the reaction CH3CH(CH3)O* → CH3C(CH3)O* + H* on Pt(111) by RPBE//rev-vdW-DF2 -> intrinsic activation energy of the surface step, from the adsorbed reactant 0.04 eV
HfZrO4 (space group P-1), Ce on Zr's site, an ordered alloy, with the pure elements as reservoirs by rev-vdW-DF2 with HSE06 band edges (remark: not checked against measurements) -> formation energy (EF = Eg/2) 0.98 eV, equilibrium charge state for a mid-gap Fermi level 0.00 e
amorphous HfO2 with 6.7 OH per nm², Si atom (in SiH3; bonded to 3 H, and to O of the surface) of reacted SiH3Cl (split into SiH3 (on O) and Cl (on Hf)), coverage 0.84 per nm² by r²SCAN on r²SCAN+rVV10 geometries (remark: one small patch, and a learned potential made the glass; other products may be lower) -> ground-state Bader charge of Si 2.77 e, Bader charge on core-ionised Si, counting the hole's positive charge 2.19 e, increase in the adsorbate's Bader electron population with the core hole (an overestimate of the charge transfer) 0.27
bare Ir(111), C atom (in C5H7O2; bonded to H and 2 C, and to Ir of the surface) of the adsorbed product of the step Cu(acac)2 → Cu(acac)* + acac*, coverage 0.98 per nm² by r²SCAN ΔSCF on r²SCAN+rVV10 geometries (remark: its lab check passed, but had no case like this; the product may have lower forms) -> BE(C 1s) relative to the Fermi edge with single-line experimental calibration 284.20 eV
low-density amorphous structure of InGaZnO4 at 5.53 grams per cubic centimetre, O atom (bonded to 1 In and 2 Ga; 3.70 Å from the defect) at interstitial H (charge +1; as a hydroxyl; nearest metals In at 2.7 Å, In at 2.8 Å, In at 3.0 Å, Ga at 3.2 Å and Ga at 3.3 Å) by r2SCAN meta-GGA (remark: such values missed their lab check; a learned potential made the glass; includes a lasting rearrangement of the glass) -> ¹⁷O quadrupole coupling constant (C_Q) 5.35 MHz, asymmetry parameter of the nuclear quadrupole interaction 0.76
Ru segregated to the coincidence interface between Mo(110) and N-terminated wurtzite AlN(000-1), one solute per 0.84 nm² of interface, lattice-matched at 6:5 surface cells with a 19.5° twist, mismatch strain of 1.4% and -0.6% taken up by AlN by r2SCAN meta-GGA (remark: this method missed its lab check; an idealized interface, with no sites tried inside the AlN) -> Rice-Wang strengthening energy per solute atom (positive = strengthening, negative = embrittling), solute remaining on the Mo surface 0.02 eV, work of separation with solute minus that without, per area (solute on the Mo side of the fracture) 0.00 J/m2
Y2O3 glass, reaction Y-O + H2 → Y-H + H-O of one molecule with one Y-O bond, for cleavage of one 2.29 Å bond selected for a low transition-state energy, where the attacked Y has 6 O neighbors and the departing O has 3 Y neighbors, with angles of 104° and 151° to the bond at that O by rev-vdW-DF2 on r²SCAN+rVV10 geometries (remark: not checked against measurements; a learned potential made the glass; the search is unsure in glasses with a metal) -> pre-reactive complex energy relative to the separated reactants (free molecule and empty glass) 0.30 eV
a-Al2O3/a-In3GaZn2O8 stack, O atom (bonded to 2 Al at 1.74 to 1.78 Å with an angle of 121°; 2.4 Å from the defect's centre; 0.4 Å into the amorphous In3GaZn2O8 from the interface) at C on O's site with added H (charge +5; 0.7 Å into the amorphous In3GaZn2O8 from the interface) in a stack by HSE06 ΔSCF (remark: atoms' shifts narrowly missed their lab check; one small model of the interface; includes a wider rearrangement of the stack; an unsure alignment; atoms move off their sites) -> O 1s binding energy shift with respect to the same atom without the defect -0.79 eV
non-crystalline In–Ga–Zn oxide with [In]:[Ga]:[Zn] = 1:3:6, O atom (bonded to 2 Ga and 2 Zn; 3.87 Å from the defect) at an O vacancy holding one H (charge +1; as H on metal; the missing O was bonded to 1 Ga and 2 Zn; nearest metals Zn at 1.8 Å, Ga at 1.8 Å, Ga at 2.8 Å, Zn at 2.9 Å and Zn at 3.4 Å) by r2SCAN meta-GGA (remark: not checked against measurements; a learned potential made the glass; without the cell's charged background, about 0.2 eV higher per unit of positive charge; with the core hole its sign may differ) -> initial-state contribution to the O 1s binding energy shift from the average over O atoms in the defect-free film 1.09 eV, initial-state O 1s core-level shift (CLS) from the same atom's binding energy in the pristine structure 0.04 eV
amorphous In-Zn-O with In:Zn = 2:1, O atom (bonded to 3 In and 1 Zn; 3.81 Å from the defect) at an O vacancy holding two H (charge 0; as two H on metals; the missing O was bonded to 4 In; nearest metals In at 2.1 Å, In at 2.3 Å, In at 2.4 Å, In at 2.8 Å and Zn at 3.7 Å) by LAK on r²SCAN geometries (remark: such values missed their lab check; a learned potential made the glass) -> ¹⁷O quadrupole coupling constant (C_Q) 1.69 MHz
Al7GaN8 (space group Cm, monoclinic), Ir dopant on an Al site (Ir_Al), at the 4b lattice site of an ordered alloy, with 4 nitrogen neighbours averaging 1.89 Å from the site, atoms exchanged with the pure elemental phases by rev-vdW-DF2 with HSE06 band edges (remark: not checked against measurements) -> formation energy (EF = Eg/2) 7.78 eV, equilibrium charge state for a mid-gap Fermi level 0.00 e
molecular O2 at an interstitial site in a-Ga-Zn-O (Ga:Zn atomic ratio 5:1), at the edge of a void, where it stays an S = 1 O2 molecule at net charge 0, neither O attached to a metal atom by r2SCAN meta-GGA (remark: a learned potential made the glass; not checked against measurements, and a related check on crystals missed; one site in one model) -> effective correlation energy U -0.42 eV
the reaction CC(O)CC(CF2)O* → CCCC(CF2)O* + O* on Al/Cu-terminated η2-CuAl(001) (axes b < c < a) by rev-vdW-DF2 (remark: the surface itself rearranges) -> r(C···O) of the scissile bond in the transition structure 1.93 angstrom, modulus of the imaginary harmonic frequency of the transition structure on a rigid slab 383 cm-1, net Bader charge of the adsorbate at the transition state -3.76 e, ZPE(TS) − ZPE(reactant state) -0.07 eV
reactant complex of the gas-phase ligand exchange WOF4 + SiH3N(CH3)2 → WO(N(CH3)2)F3 + SiH3F, singlet spin state by ωB97X-D3(BJ) -> S − S(separated reactants) at 298 K and 1 bar -189.8 J/(mol K), sum of Hirshfeld atomic charges Σq over the fragment from reactant 1 -0.15 e
periclase (MgO), Bi dopant on a Mg site (Bi_Mg), net charge +1 e by r²SCAN + T-matrix (remark: not checked against measurements; the defect's scattering is probably a little low; a charged defect's resonance can depend on the cell's size) -> lowest resonant phonon-scattering frequency, sharp or broad, from the scattering phase shifts 3.3 THz
β-Si3N4(0001) surface terminated with 6.0 NH2 and 6.0 NH per nm², band of the Si-C stretch of CH2 bonded to C and Si (2 modes per cell) at the reacting site after the step N-H* + Si(nPr)Cl3 → N-Si(nPr)Cl2* + HCl, computational cell 1.5 nm² in area by r²SCAN+rVV10 (remark: such values missed their lab check in r2SCAN+rVV10; the product may have lower forms) -> ω_harm (intensity-weighted mean) 739 cm-1
cassiterite (SnO2), pair made of a Ga dopant on a Sn site and a Sb dopant on a Sn site (Ga_Sn–Sb_Sn), charge +1, spin 1/2, about Cs symmetry, nucleus: Sn with 6 O at 2.03 to 2.21 Å, 2.21 Å from the atom with the most spin by HSE06 hybrid DFT (remark: the isotropic part lacks core polarization) -> principal ¹¹⁹Sn hyperfine coupling constant of smallest magnitude 87.9 MHz, intermediate-magnitude principal component of the tin-119 hyperfine interaction 93.1 MHz, largest-magnitude principal value of the ¹¹⁹Sn hyperfine tensor 108 MHz
non-crystalline In–Ga–Zn oxide with [In]:[Ga]:[Zn] = 2:1:3, O atom (bonded to 1 In and 3 Zn; 3.12 Å from the defect) at an O vacancy (charge +2; the missing O was bonded to 3 In and 1 Zn; nearest metals In at 2.3 Å, In at 2.3 Å, In at 2.4 Å, Zn at 2.8 Å and Zn at 3.3 Å) by r2SCAN meta-GGA (remark: not checked against measurements; a learned potential made the glass; without the cell's charged background, about 0.2 eV higher per unit of positive charge; with the core hole its sign may differ) -> initial-state contribution to the O 1s binding energy shift from the average over O atoms in the defect-free film -0.04 eV, initial-state O 1s core-level shift (CLS) from the same atom's binding energy in the pristine structure 0.12 eV
HF2⁻ attack on the Si-C bond of SiF3-CH=CH2 in water, a cluster model of pristine or plasma-treated low-k dielectric, 1 M etchant, 3 more waters treated explicitly, associative channel by ωB97M-V/SMD//B3LYP-D4 (remark: this method missed its lab check; no saddle was found, so a constrained structure stands in for it) -> ΔE‡_el (separated reactants → TS1, Si-F bond formation) -21.2 kJ mol⁻¹
the reaction HCOOH* → HCOO* + H* on Rh(111) precovered with 9.9 F per nm², 1.01 nm² cell by optB88-vdW//rev-vdW-DF2 (remark: the same calculation in rev-vdW-DF2 missed its lab check on clean surfaces' barriers; the barrier may be too high, as the path starts above the reactants' lowest state; any barrier to entering the layer is left out) -> apparent activation energy relative to the gas-phase reactant 0.08 eV
uncovered (110) face of tantalum, C atom (bonded to O and Mo; one of 2 alike) of intact adsorbed Mo(CO)6, adsorbed at an areal density of 0.81/nm² by r²SCAN ΔSCF on r²SCAN+rVV10 geometries (remark: its lab check passed, but had no case like this) -> BE(C 1s) relative to the Fermi edge with single-line experimental calibration 285.79 eV
β-Ga2O3 (space group C2/m, monoclinic), pair made of a Ca dopant on a Ga site and a Zn dopant on a Ga site (Ca_Ga–Zn_Ga), lowest-energy configuration for each charge state by r2SCAN meta-GGA (remark: not checked against measurements) -> charge-state -1 relaxation volume, Fermi level pinned to the valence band edge 15.3 Å³, relaxation volume (charge state -1, electron reservoir at the CBM) 8.0 Å³
the gas-phase ion-pair formation e⁻ + BMe2(CH2Ph) → BMe2⁺ + CH2Ph⁻ + e⁻ by ωB97M-V//ωB97X-D3(BJ) (remark: not checked against measurements) -> thermochemical onset at 0 K 8.97 eV
the product complex of the gas-phase ligand exchange AlH(CH3)2 + BBr3 → AlH(CH3)Br + BBr2CH3, singlet by ωB97X-D3(BJ) -> S − S(separated reactants) at 298 K and 1 bar -170.3 J/(mol K), r_Al–B (extra reactant–reactant bond) 2.49 angstrom, Mayer bond order of the extra aluminum–boron bond connecting the two reactant fragments 0.19, r_Al–Br (extra reactant–reactant bond) 2.35 angstrom, Mayer bond order of the extra aluminum–bromine bond connecting the two reactant fragments 0.80, r_H–B (extra reactant–reactant bond) 1.27 angstrom
diamond(111), with one H on each top C atom, ordered monolayer of the alkene C20H40 (C-H* + R-CH=CH2 → C-CH2CH2R*, R = octadecyl), 4.56 molecules per nm², 1 per cell by rev-vdW-DF2 (remark: this kind of calculation missed its lab check) -> molecular layer thickness, taken as the vertical distance from the uncoated surface's top atom to the layer's top atom, H not counted 20.5 angstrom
Sc(MeCp)3 adsorbed on Sc/Si-terminated ScSi(010) (axes c < a < b) by r²SCAN+rVV10//rev-vdW-DF2 (remark: the same calculation in rev-vdW-DF2 missed its lab check; an adsorbed state has a lower form, perhaps behind a barrier) -> E_ads (negative if bound) -2.04 eV, E_form (ref. Sc(s), CH4(g), H2(g)) 16.38 eV
free-standing ZrO2 slab (parent phase: tetragonal P42/nmc, orientation: (101), cation layers: 6), bare surfaces, (hkl) referred to 3.6 × 3.6 × 5.2 Å, 1 Y-for-Zr substitution and 1 H interstitial per 45 Å² cell, dopants in the outermost cation layer by one-shot HSE06 on r²SCAN+rVV10 orbitals and geometries (remark: not checked against measurements; the k-mesh can miss a band edge) -> E_vac − E_VBM at the surface closest to the dopants 6.62 eV, far-side ionization potential (IP) 7.89 eV, electron affinity χ on the dopant side 1.16 eV, EA (far face) 2.43 eV, theoretical VBM–CBM gap (counting any surface states) 5.5 eV
monoclinic ZrO2 (space group P21/c, monoclinic), pair made of a La dopant on a Zr site and a missing O atom (La_Zr–V_O), lowest-energy configuration for each charge state by HSE06 hybrid DFT (remark: not checked against measurements) -> E_f(strained) − E_f(unstrained) for q = +1 at EF = E_VBM, hydrostatic ΔV/V0 = -1.5% 144 meV, E_f(strained) − E_f(unstrained) for q = +1 at EF = E_VBM, hydrostatic ΔV/V0 = +1.5% -172 meV, formation energy at -2% (001) biaxial strain relative to the unstrained crystal, charge state +1, Fermi level at the valence band maximum 128 meV, formation energy at +2% (001) biaxial strain relative to the unstrained crystal, charge state +1, Fermi level at the valence band maximum -254 meV, formation energy change ΔE_form at the VBM for defect charge +1 (uniaxial stress ∥ [100], -1% strain) 0 meV, formation energy change ΔE_form at the VBM for defect charge +1 (uniaxial stress ∥ [100], +1% strain) -13 meV
non-crystalline In–Ga–Zn oxide with [In]:[Ga]:[Zn] = 3:2:1, Zn atom (bonded to 3 O and 1 H; to 4 O without the defect; 1.69 Å from the defect) at interstitial H (charge -1; as H on metal; nearest metals Ga at 1.7 Å, Zn at 1.7 Å, Ga at 2.4 Å, In at 2.9 Å and In at 2.9 Å) by r2SCAN meta-GGA (remark: such values missed their lab check; a learned potential made the glass; usually not the lowest form at this charge; the sign means little, as η is near 1) -> ⁶⁷Zn quadrupolar coupling constant C_Q 31.5 MHz, asymmetry parameter of the nuclear quadrupole interaction 0.92
(101) face of α-cristobalite (SiO2) bearing 4.9 single silanols (≡Si–OH) per square nanometre, reaction O-SiH(NMe2)2* + H2O → O-Si(NMe2)2(OH)* + H2 (co-reactant's ligand exchange; following O-H* + SiH(NMe2)3 → O-SiH(NMe2)2* + HNMe2; the grafted Si is bonded to one O of the surface), simulation box cross-sectional area: 1.63 nm2 by r²SCAN+rVV10 -> d_Si–O (newly formed bond, final state) 1.65 angstrom, d_H–O (newly formed bond, final state) 0.98 angstrom
regular Si–Si bond with a single additional Cl atom, near the SiO2/Si-strained Si0.75Ge0.25(001) interface, 1.6 angstroms inside the Si0.75Ge0.25 from interface 1 by HISS (remark: one site in one model; shallow levels aren't counted; the passivant doesn't stay bonded at the defect; the defect moves or rebonds away from this site; its depth differs with its charge) -> most stable defect charge state with the Fermi energy at the valence-band maximum of Si0.75Ge0.25 1 e, charge state with the lowest formation energy for EF at the CBM of Si0.75Ge0.25 -1 e
amorphous In-Zn-O with In:Zn = 1:5, O atom (bonded to 4 Zn; 2.47 Å from the defect) at an O vacancy with one H 2.2 Å away (charge -1; as H on metal; the missing O was bonded to 4 Zn; the metals nearest to the vacant site are Zn at 1.6 Å, Zn at 1.6 Å, Zn at 1.9 Å, Zn at 2.3 Å and Zn at 3.4 Å) by r2SCAN meta-GGA (remark: not checked against measurements; a learned potential made the glass; it may ionize in a larger cell; metals trap two of the electrons, and in HSE06 such forms are almost never as stable as charge +1; without the cell's charged background, about 0.2 eV higher per unit of positive charge; with the core hole its sign may differ) -> initial-state contribution to the O 1s binding energy shift from the average over O atoms in the defect-free film -0.06 eV, initial-state O 1s core-level shift (CLS) from the same atom's binding energy in the pristine structure -0.19 eV